amorphous SiO2 with 4.1 OH per nm², carrying the product of O-H* + Mo(cht)(CO)3 → O-Mo(CO)3(cht·H)*, reaction Mo(CO)3(cht·H)* + H2 → MoH(CO)3(cht·H)* + H* (with that H on an atom that held the fragment), simulation cell cross-section 1.45 nm² | ωB97M-V//r²SCAN+rVV10 (remark: not checked against measurements; a lower path may exist; one patch of a glass that a learned potential made; the reference surface relaxed to a lower form; the slab has a lower form) | transition-state energy relative to the separated reactants: 1.35 eV